| compound | symmetry | case | method | lattice strain perpendicular to the (0001) planes [%] |
|---|---|---|---|---|
| KLaS₂ (potassium lanthanum sulfide) | R3̄m, #166 | +3% biaxial strain in the (0001) plane | DFT-PBEsol | -2.530 |
| AlInPAs | P3m1, #156 | -0.75% biaxial strain in the (0001) plane | DFT-PBEsol | 0.393 |
| wurtzite AlN | P6₃mc, #186 | -2.25% biaxial strain in the (0001) plane | DFT-PBEsol | 1.286 |
| kotulskite (PdTe) | P6₃/mmc, #194 | -1.5% biaxial strain in the (0001) plane | DFT-PBEsol | 1.634 |
| YAlN₂ (yttrium aluminum nitride) | P3m1, #156 | -1.5% biaxial strain in the (0001) plane | DFT-PBEsol | 1.595 |
| wurtzite ZnO | - | -2.25% biaxial strain in the (0001) plane | DFT-PBEsol | 2.248 |
| MgZnO₂ (magnesium zinc oxide) | P6̄m2, #187 | -2% biaxial strain in the (0001) plane | DFT-PBEsol | 1.921 |
| BeZnSeTe | R3m | -2% biaxial strain in the (0001) plane | DFT-PBEsol | 1.122 |
| 2H-SnS₂ | - | +0.5% biaxial strain in the (0001) plane | PBE+D3(BJ) | -0.469 |
| graphite (C) | P63/mmc | +1.2% biaxial strain in the (0001) plane | rev-vdW-DF2 | 0.193 |
| Ta₂NbN₃ (tantalum niobium nitride) | R32, #155 | +2.4% biaxial strain in the (0001) plane | DFT-r2SCAN | -0.772 |
| K4ZnAs2 | R-3m | +1% biaxial strain in the (0001) plane | DFT-PBEsol | -0.345 |